Calculated properties

crystal	symmetry	system	functional	remark	result
K2NaCoN6O12	Fm-3, cubic	neutral H_{i}, 44-atom cell	optB88-vdW	-	net spin magnetization integrated over the cell 1 Bohr magnetons; largest atomic spin magnetic moment 0.299 Bohr magnetons
NaMgSb	P4/nmm, tetragonal	Sc_{Mg}, 1 in 8	DFT (PBEsol)	-	calculated largest eigenvalue gap in the neighborhood of the Fermi level 0.937 eV; calculated ε(lowest unoccupied) − ε(highest occupied) 0.000 eV
Sb3AsTe3	C2/m	-	HSE06+D3(BJ)	-	mean density of states in a window of roughly ±0.4 eV centred on EF 0.107 states/eV per atom
CaPd3Au2	P6/mmm, hexagonal	La_{Ca}, 1 in 6	DFT-LDA	-	mean density of states in a window of roughly ±0.4 eV centred on EF 0.559 states/eV per atom
Mg2NiAg	P4/mmm	neutral Ag-on-Ni antisite, 32-atom cell	DFT-LDA	-	mean density of states in a window of roughly ±0.4 eV centred on EF 0.404 states/eV per atom
MoI3	Pmmn, orthorhombic	neutral V_{I} (site 3 of 4), 32-atom cell, Mo-rich	MACE-MPA-0 (machine-learned potential)	doubtful: it includes the strain energy of another functional's geometry	E_f 1.58 eV
Zr2Pt12CuAg	I4/mmm, tetragonal	-	r2SCAN meta-GGA	-	volume per atom 15.7 Å³ per atom
Sn2Ge3	C2/m	-	DFT (PBEsol)	-	a-axis lattice constant 7.369 Å; unit cell dimension b 4.263 Å; cell parameter along the c axis 17.69 Å
(11-20) A-type Gd2O3 surface	-	7.4 Å film	HSE06 hybrid DFT	-	largest atomic spin magnetic moment 6.907 Bohr magnetons
InGeGaTe3	P3m1	(11-20) surface, 8.4 Å film	WC	-	mean density of states in a window of roughly ±0.2 eV centred on EF 0.229 states/eV per atom
(110) YPtGa4 surface	Cmcm, orthorhombic	12.2 Å film	DFT (PBEsol)	-	surface formation energy 1.29 J/m2
SrPdSi	P2_13, cubic	Pt_{Pd}, 1 in 16	r2SCAN meta-GGA	-	a-axis lattice constant 6.526 Å; mean distance between the dopant and its 3 nearest neighbours 2.341 Å; relative variation of the volume per atom -0.068 %
(110) LaO surface	I-43m, cubic	10.5 Å film	r2SCAN+D3(BJ)-ATM	-	work function Φ 2.34 eV
Ga7P3As3Sb	Cm, monoclinic	neutral V_{P} (site 3 of 3), 42-atom cell, from the pure elements	MACE-MPA-0+D3(BJ) (machine-learned potential)	-	E_f 2.96 eV
Sc3SiSe	-	(100)-oriented slab, about 15 Å thick (on the ordered crystal's own axes), with Y for the outermost Sc	DFT (PBEsol)	-	mean nearest-neighbour (NN) spacing 2.671 Å; thickness t measured between outermost atomic centres 13.19 Å; dNN between a substituted site and the rest of the film 2.678 Å
monoclinic HfMo2O8	C2/c, monoclinic	Ta_{Hf}, 1 in 4	r2SCAN meta-GGA	-	a-axis lattice constant 11.45 Å; unit cell dimension b 7.817 Å; cell parameter along the c axis 7.416 Å; mean distance between the dopant and its 8 nearest neighbours 2.120 Å; relative variation of the volume per atom -1.162 %